Calculated properties

surface-hydroxylated m-ZrO2(-111) (4.5 OH_br/nm²), surface Zr atom (bonded to 6 O, and to O of the adsorbate; 1.8 Å below the adsorbate-free surface's top heavy atom) beside intact adsorbed MoO2Cl2, surface concentration Γ = 0.75 nm⁻²
functional: r²SCAN+rVV10
remark: a bond of the surface opens
shortest Zr–O bond length: 2.02 Å
maximum Zr–O bond length: 2.26 Å
length of the Zr-O bond to the adsorbed species: 2.24 Å